Calculated properties

HgClI (P-4m2) was studied in PBE+D3(BJ), where its electron effective mass m* equals 0.19 m₀.